Q: What does r2SCAN give for Ta substituting for Si at the Σ11 (113)[1-10] symmetric tilt grain boundary in fluorite CoSi2 (with 1.07 solute atoms per square nanometre)?
A: The shortest Ta-Co distance is 2.38 Å, the shortest Ta-Si distance is 2.62 Å and the expansion normal to the boundary, relative to the clean one is 0.04 Å.